| formula | symmetry | case | functional | remark | result |
|---|---|---|---|---|---|
| rhombohedral SrB2PbO6 | R-3, #148 | - | PBEsol | - | direction-averaged hole mass mh (harmonic mean) 2.333 m_e |
| Ag3TaSSe3 | R3m | +2% biaxial strain in the (11-20) plane, other dimensions held | PBEsol | - | direction-averaged hole mass mh (harmonic mean) 0.655 m_e; strain-induced change in total energy 3.930 meV atom⁻¹; average in-plane stress (tensile positive) 1.135 GPa |
| rhombohedral Sc3IrO6 | R-3, #148 | - | PBEsol | doubtful | direction-averaged hole mass mh (harmonic mean) 2.321 m_e |
| BaBiSe2F | P4/nmm | +1.5% uniaxial strain along [110] | r²SCAN | doubtful: two programs disagree under PBEsol | direction-averaged hole mass mh (harmonic mean) 0.371 m_e |